Computed values

Task: estimate the r2SCAN+rVV10 result for SrLa2Se4 (Fd-3m).
Answer: shear modulus 7.7 GPa, Young's modulus 21.8 GPa, Poisson ratio 0.42, density 4.53 g/cm³, hydrostatic bulk modulus 45.0 GPa and universal anisotropy index 4.3

Task: estimate the DFT-r2SCAN result for La2ZrN2S2 (I4/mmm).
Answer: shear modulus 68.3 GPa, Young's modulus 172 GPa, Poisson ratio 0.26, density 5.69 g/cm³, hydrostatic bulk modulus 115 GPa and universal anisotropy index 0.65

Q: What does DFT-r2SCAN give for LaVN3 (P1)?
A: The shear modulus is 69.3 GPa, the Young's modulus is 177 GPa, the Poisson ratio is 0.27, the density is 5.98 g/cm³, the hydrostatic bulk modulus is 116 GPa and the universal anisotropy index is 1.5.

Q: What does r2SCAN+rVV10 give for Tl2MgSnSe4 (I-42m)?
A: The shear modulus is 15.8 GPa, the Young's modulus is 40.6 GPa, the Poisson ratio is 0.28, the density is 6.54 g/cm³, the hydrostatic bulk modulus is 30.7 GPa and the universal anisotropy index is 0.43.

Task: estimate the DFT-r2SCAN result for Y8PtGa2 (C2/m).
Answer: shear modulus 25.9 GPa, Young's modulus 67.6 GPa, Poisson ratio 0.30, density 5.82 g/cm³, hydrostatic bulk modulus 56.8 GPa and universal anisotropy index 1.1

Q: What does DFT-r2SCAN give for OsOF3 (P212121)?
A: The shear modulus is 39.9 GPa, the Young's modulus is 93.4 GPa, the Poisson ratio is 0.17, the density is 7.20 g/cm³, the hydrostatic bulk modulus is 43.8 GPa and the universal anisotropy index is 0.61.

Task: estimate the r2SCAN+rVV10 result for BaY2Te4 (Pnma).
Answer: shear modulus 22.6 GPa, Young's modulus 57.9 GPa, Poisson ratio 0.28, density 5.54 g/cm³, hydrostatic bulk modulus 44.0 GPa and universal anisotropy index 0.11

Task: estimate the DFT-r2SCAN result for LaIrZn2Al (Imm2).
Answer: shear modulus 26.9 GPa, Young's modulus 73.7 GPa, Poisson ratio 0.37, density 8.41 g/cm³, hydrostatic bulk modulus 92.8 GPa and universal anisotropy index 1.4